Calculated properties

Q: What does DFT (r2SCAN) give for an In atom (with a share of the trapped electrons; neighbours O at 2.13, 2.14 and 2.16 Å; nearest metal Zn at 2.72 Å; 1.57 Å from the defect) at an O vacancy with one H 2.5 Å away (charge -1; as H on metal; the missing O was bonded to 1 In and 3 Zn; the metals nearest to the vacant site are In at 1.6 Å, Zn at 1.8 Å, Zn at 1.8 Å, Zn at 2.1 Å and In at 3.4 Å) in amorphous ternary oxide containing indium and zinc in a mole ratio of 1 to 2 (remark: not checked against measurements; a learned potential made the glass; it may ionize in a larger cell; metals trap two of the electrons, and in HSE06 such forms are almost never as stable as charge +1; without the cell's charged background, about 0.2 eV higher per unit of positive charge; with the core hole its sign may differ)?
A: The In 1s BE shift (initial state only) vs. mean In BE of the defect-free film is 0.42 eV and the initial-state In 1s core-level binding energy shift relative to the same atom in the defect-free structure is 0.03 eV.

Q: What does DFT (r2SCAN) give for an In atom (with a share of the trapped electrons; neighbours O at 2.16, 2.22, 2.27 and 2.33 Å; nearest metal In at 2.83 Å; 3.34 Å from the defect) at interstitial H (charge -1; as a hydroxyl; nearest metals In at 2.5 Å, In at 2.6 Å, In at 2.8 Å, In at 2.8 Å and In at 3.0 Å) in amorphous In2O3 (remark: not checked against measurements; a learned potential made the glass; it may ionize in a larger cell; metals trap two of the electrons, and in HSE06 such forms are almost never as stable as charge +1; includes a lasting rearrangement of the glass; without the cell's charged background, about 0.2 eV higher per unit of positive charge; with the core hole its sign may differ)?
A: The In 1s BE shift (initial state only) vs. mean In BE of the defect-free film is 0.35 eV and the initial-state In 1s core-level binding energy shift relative to the same atom in the defect-free structure is 0.05 eV.

Task: estimate the DFT (r2SCAN) result for an In atom (bonded to 6 O; 2.87 Å from the defect) at an O vacancy holding two H (charge +2; as one H on metal and a hydroxyl; the missing O was bonded to 4 In; nearest metals In at 2.2 Å, In at 2.2 Å, In at 2.5 Å, Zn at 3.0 Å and In at 3.1 Å) in amorphous In-Ga-Zn oxide (In:Ga:Zn = 2:1:3) (remark: not checked against measurements; a learned potential made the glass; includes a lasting rearrangement of the glass; without the cell's charged background, about 0.2 eV higher per unit of positive charge; with the core hole its sign may differ).
Answer: In 1s BE shift (initial state only) vs. mean In BE of the defect-free film 0.11 eV and initial-state In 1s core-level binding energy shift relative to the same atom in the defect-free structure 0.35 eV